At the r2SCAN+rVV10 level, Ag$_{2}$Br$_{9}$CaCs$_{3}$ [P-3m1] shows a density of states at the Fermi level of 0.27 per eV per atom. At the r2SCAN level, AgPdZn$_{14}$ [P4/mmm] shows a density of states at the Fermi level of 0.28 per eV per atom. At the r2SCAN level, BaCa$_{2}$Pd$_{9}$ [R-3m] shows a density of states at the Fermi level of 0.76 per eV per atom. According to r2SCAN, Ir$_{2}$Ta [Cmmm] has a density of states at the Fermi level of 0.42 per eV per atom. At the r2SCAN level, Sr2Rh3Sb [P63/mmc] shows a density of states at the Fermi level of 0.58 per eV per atom. According to r2SCAN+rVV10, SbSe$_{2}$Sn$_{6}$Te$_{3}$ [C2/m] has a density of states at the Fermi level of 0.34 per eV per atom. According to r2SCAN+rVV10, BaCa2Ir [Cmcm] has a density of states at the Fermi level of 0.59 per eV per atom. According to r2SCAN, Pd$_{5}$Sc$_{2}$Zn [Pbam] has a density of states at the Fermi level of 0.16 per eV per atom. At the r2SCAN level, Heusler SmAu2In shows a density of states at the Fermi level of 0.37 per eV per atom. At the r2SCAN level, HfNi$_{2}$Si [P6$_{3}$/mmc] shows a density of states at the Fermi level of 0.66 per eV per atom. At the r2SCAN level, Co3Ni [Pm-3m] shows a density of states at the Fermi level of 0.73 per eV per atom. At the r2SCAN level, Ga$_{4}$La$_{2}$Pt$_{3}$Ti [P-4m2] shows a density of states at the Fermi level of 0.62 per eV per atom. According to r2SCAN, S$_{6}$V$_{3}$Zr [P6$_{3}$22] has a density of states at the Fermi level of 0.39 per eV per atom. At the r2SCAN level, CrNb$_{3}$Ru$_{2}$ [Cmmm] shows a density of states at the Fermi level of 0.48 per eV per atom. At the r2SCAN level, Co$_{3}$Fe$_{2}$Ir$_{4}$ [C2/m] shows a density of states at the Fermi level of 0.84 per eV per atom. According to r2SCAN, Cu$_{2}$Pd$_{9}$Sc [P4/mmm] has a density of states at the Fermi level of 0.85 per eV per atom. At the r2SCAN level, Ti2Ni4Al3 [P-3m1] shows a density of states at the Fermi level of 0.62 per eV per atom. According to r2SCAN, Am$_{2}$Nb$_{2}$O$_{7}$ [Cmc2$_{1}$] has a density of states at the Fermi level of 0.52 per eV per atom. According to r2SCAN, InPtTm [P-62m] has a density of states at the Fermi level of 0.73 per eV per atom. At the r2SCAN level, AgAuYZn [F-43m] shows a density of states at the Fermi level of 0.54 per eV per atom. At the r2SCAN level, CoIrPtTi [Pmmm] shows a density of states at the Fermi level of 0.40 per eV per atom.